Calculated properties

## Cs2KRbCa4Sb4 in No. 107, under uniaxial strain of -1.5% in the [100] direction
r2SCAN results
unit-cell edge length c: 17.34 angstrom
mass density: 3.441 g/cm^3
average nearest-neighbor distance: 3.387 angstrom
smallest first-neighbour distance of calcium: 3.158 angstrom
maximum distance from Ca to its first-shell neighbors: 3.176 angstrom
average strain perpendicular to the loading direction: 0.360 %

## Ti6AgTe2 in No. 189
SG4 results
cell volume per atom: 17.9 Å3/atom

## Al2In2PAs3 in No. 12, ε_biax = +3.6% in the (001) plane
BLYP results
DOS within ~0.2 eV of EF: 0.417 states/eV per atom

## CaRhP in No. 194, using the CaAuP cell parameters
mTASK results
DOS within ~0.2 eV of EF: 0.729 states/eV per atom
spin polarisation of the electronic states near the Fermi level: 0.84 %
largest atomic spin magnetic moment: 0.038 Bohr magnetons